Computed values

Q: What does HSE06 on r2SCAN geometries give for an O atom (bonded to 2 In and 1 Ga; 3.45 Å from the defect) at interstitial H (charge -1; as a hydroxyl; nearest metals Ga at 2.4 Å, In at 2.5 Å, Zn at 2.5 Å, In at 2.8 Å and In at 2.8 Å) in amorphous InGaZnO4 (cooled at 270 K/ps) (remark: such values missed their lab check; a learned potential made the glass; metals trap two of the electrons, and in HSE06 such forms are almost never as stable as charge +1; includes a lasting rearrangement of the glass; the sign means little, as η is near 1)?
A: The ¹⁷O quadrupolar coupling constant C_Q is 3.27 MHz.

Q: What does LAK on r2SCAN geometries give for an O atom (bonded to 2 Ga and 1 Zn; 3.45 Å from the defect) at an O vacancy (charge 0; the missing O was bonded to 1 Ga and 2 Zn; nearest metals Ga at 1.4 Å, Zn at 1.6 Å, Zn at 2.2 Å, Ga at 3.1 Å and Ga at 3.5 Å) in amorphous Ga-Zn-O with Ga:Zn = 1:1 (remark: such values missed their lab check; a learned potential made the glass; the sign means little, as η is near 1)?
A: The ¹⁷O quadrupolar coupling constant C_Q is 4.61 MHz.

Task: estimate the LAK on r2SCAN geometries result for an O atom (bonded to 4 Zn; 3.86 Å from the defect) at interstitial H (charge -1; as a hydroxyl; nearest metals Zn at 2.2 Å, In at 2.4 Å, Zn at 2.5 Å, In at 2.6 Å and Zn at 2.6 Å) in amorphous In-Zn-O with In:Zn = 1:3 (remark: such values missed their lab check; a learned potential made the glass; it may ionize in a larger cell; metals trap two of the electrons, and in HSE06 such forms are almost never as stable as charge +1; includes a lasting rearrangement of the glass).
Answer: ¹⁷O quadrupolar coupling constant C_Q 2.65 MHz

Task: estimate the LAK on r2SCAN geometries result for an O atom (bonded to 2 In, 1 Ga and 1 Zn at 1.90 to 2.15 Å) in amorphous multicomponent oxide with In, Ga and Zn cations in a mole ratio of 3:1:2 (undefected host, quenched structure no. 3) (remark: such values missed their lab check; a learned potential made the glass).
Answer: ¹⁷O quadrupolar coupling constant C_Q 1.34 MHz

Task: estimate the HSE06 on r2SCAN geometries result for an O atom (bonded to 2 In and 1 Ga at 1.92 to 2.23 Å) in amorphous multicomponent oxide with In, Ga and Zn cations in a mole ratio of 10:1:1 (undefected host, quenched structure no. 3) (remark: such values missed their lab check; a learned potential made the glass).
Answer: ¹⁷O quadrupolar coupling constant C_Q 5.29 MHz

Q: What does LAK on r2SCAN geometries give for an O atom (bonded to 2 In, 1 Ga and 1 Zn at 1.87 to 2.24 Å) in amorphous In-Ga-Zn oxide (In:Ga:Zn = 4:1:1) (defect-free, quenched sample 4) (remark: such values missed their lab check; a learned potential made the glass)?
A: The ¹⁷O quadrupolar coupling constant C_Q is 1.90 MHz.

Task: estimate the HSE06 on r2SCAN geometries result for an O atom (bonded to 1 Ga and 3 Zn; 3.00 Å from the defect) at an O vacancy holding one H (charge -1; as H on metal; the missing O was bonded to 2 Ga and 1 Zn; nearest metals Ga at 1.8 Å, Zn at 1.9 Å, Ga at 2.7 Å, Ga at 3.1 Å and Ga at 3.4 Å) in amorphous multicomponent oxide with In, Ga and Zn cations in a mole ratio of 1:1:4 (remark: such values missed their lab check; a learned potential made the glass; it may ionize in a larger cell; metals trap two of the electrons, and in HSE06 such forms are almost never as stable as charge +1).
Answer: ¹⁷O quadrupolar coupling constant C_Q -2.44 MHz

Q: What does LAK on r2SCAN geometries give for an O atom (bonded to 4 In; 3.44 Å from the defect) at an O vacancy (charge +2; the missing O was bonded to 3 In; nearest metals In at 2.2 Å, In at 2.6 Å, In at 2.7 Å, In at 3.4 Å and In at 3.7 Å) in amorphous In2O3 (remark: such values missed their lab check; a learned potential made the glass; includes a lasting rearrangement of the glass)?
A: The ¹⁷O quadrupolar coupling constant C_Q is -2.58 MHz.

Task: estimate the LAK on r2SCAN geometries result for an O atom (bonded to 2 Ga and 1 Zn; 3.66 Å from the defect) at interstitial H (charge +1; as a hydroxyl; nearest metals Ga at 2.4 Å, Zn at 2.6 Å, Zn at 2.8 Å, Ga at 2.8 Å and In at 3.0 Å) in amorphous multicomponent oxide with In, Ga and Zn cations in a mole ratio of 1:1:2 (remark: such values missed their lab check; a learned potential made the glass).
Answer: ¹⁷O quadrupolar coupling constant C_Q -3.84 MHz

Q: What does r2SCAN with semicore states give for an O atom (bonded to 3 In and 1 Ga at 1.87 to 2.44 Å) in amorphous multicomponent oxide with In, Ga and Zn cations in a mole ratio of 2:2:1 (undefected host, quenched structure no. 4) (remark: such values missed their lab check; a learned potential made the glass)?
A: The ¹⁷O quadrupolar coupling constant C_Q is 2.62 MHz.

Task: estimate the HSE06 on r2SCAN geometries result for an O atom (neighbours In at 2.00 Å (which has 4 O), In at 2.03 Å (5 O), In at 2.19 Å (5 O); 3.04 Å from the defect) at an O vacancy (charge +2; the missing O was bonded to 1 In and 2 Zn; nearest metals In at 2.4 Å, Zn at 2.4 Å, Zn at 2.7 Å, In at 3.6 Å and In at 3.7 Å) in amorphous In-Zn-O with In:Zn = 5:1 (remark: such values missed their lab check; a learned potential made the glass).
Answer: ¹⁷O quadrupolar coupling constant C_Q 6.11 MHz and ηQ 0.54

Q: What does r²SCAN give for an O atom (bonded to 3 In and 1 Zn; 3.88 Å from the defect) at an O vacancy holding one H (charge +1; as H on metal; the missing O was bonded to 4 In; nearest metals In at 1.9 Å, In at 2.3 Å, In at 2.3 Å, In at 2.4 Å and In at 3.8 Å) in amorphous multicomponent oxide with In, Ga and Zn cations in a mole ratio of 5:1:6 (remark: such values missed their lab check; a learned potential made the glass)?
A: The ¹⁷O quadrupolar coupling constant C_Q is -0.55 MHz and the ηQ is 0.86.